DFT results

crystal	space group	system	theory	remark	work function Φ [eV]	experiment
Ta (elemental tantalum)	Pm-3n	(001)-oriented surface, 3.3 Å thick	PBE+rVV10L	-	4.36	Ta (Im-3m): work function 4.15 eV (single crystal, (001) face)
TaSi2 (tantalum disilicide)	-	film with its surfaces parallel to the (001) planes, ≈8-Å-thick layer	PBE+SOC	-	4.14	-
ordered In0.75Ga0.25Bi(001) surface	I-42m	4.9 Å thick	r2SCAN+D3(BJ)	-	4.75	-
RuFe2Ni(110) surface	P4/mmm	4.2 Å thick	PBE	doubtful: the cells may differ in a second way, such as a distortion that only some of them made, so their differences needn't come from the stated change	4.61	-
hexagonal MnCoGe	P63/mmc	(11-20) surface, 8.2 Å film	PBEsol	-	4.55	-
Tc (technetium)	-	film with its surfaces parallel to the (0001) planes, thickness ≈ 9 Å, Re substituted for the outermost Tc	LDA	-	5.35	-
rock-salt InN	Fm-3m	(001) surface, 7.0 Å film	LDA	doubtful	4.72	-
CoPt2Ni(110) surface	Pmmm	6.5 Å thick	PBE	-	5.22	-
B2 FeCo(110) surface	Pm-3m	4.0 Å thick	PBE	-	4.69	-
Si3CGe2	P3m1	(11-20) surface, 9.1 Å film	PBE	-	4.48	-
TiSi2	-	(001) film, about 9 Å thick	MS2	-	3.62	-
CoNiSi2(100) surface	Pmn2_1	4.8 Å thick	PBE	-	4.80	-
NiAs-type chromium monoantimonide(11-20) surface	-	4.0 Å thick	LDA	-	5.32	-
PdPtTe2(010) surface	P2_1/m	4.0 Å thick	PBEsol	-	4.50	-
RuAl (ruthenium monoaluminide)	-	film with its surfaces parallel to the (110) planes, thickness ≈ 12 Å, Ti substituted for the outermost Al	LDA	-	4.97	-
NbSSe	P-3m1	isolated sheet, 3L	LDA	doubtful	6.13	-
PtPdSi2(100) surface	Pmn2_1	7.1 Å thick	PBE	-	4.72	-
WGeSi	-	(110) film, about 12 Å thick	PBEsol	-	4.45	-
α-NiS	P63/mmc	(10-10) surface, 11.8 Å film	PBEsol	-	5.38	-
Ta2CS2 (tantalum carbosulfide)	-	isolated sheet	PBEsol	-	5.51	-
CaMn2Ge2(100) surface	I4/mmm	5.9 Å thick	PBEsol	-	3.84	-
Ag (metallic silver)	Fm-3m	(001)-oriented surface, 6.2 Å thick	LDA	-	4.69	work function 4.64 eV (fcc, single crystal, (001) face)
Ni2TlS2	-	film with its surfaces parallel to the (101) planes, thickness ≈ 7 Å, O substituted for the outermost S	PBEsol	-	4.67	-
Ti2CN(10-10) surface	P-3m1	10.4 Å thick	AM05	-	2.87	-
ordered CuHg0.5Zn0.5(110) surface	Pmmm	4.3 Å thick	PBEsol	-	4.50	-
Co2B (dicobalt boride)	-	film with its surfaces parallel to the (101) planes, thickness ≈ 8 Å, C substituted for the outermost B	PBEsol	-	4.63	-
CdI2-type iron dibromide	-	isolated sheet, 3L	rev-vdW-DF2	-	5.42	-
WVN2(10-10) surface	P-3m1	9.7 Å thick	WC	-	4.34	-
C	-	Li substituting for C in a sheet, 3.12% Li	PBEsol	doubtful	3.35	-
ordered W0.5Mo0.5O2(100) surface	Cmmm	3.5 Å thick	PBEsol	-	5.77	-
HfZrCN(11-20) surface	R3m	8.2 Å thick	PBEsol	-	2.89	-
HfCuGe(001) surface	I4/mmm	20.0 Å thick	PBEsol	-	3.48	-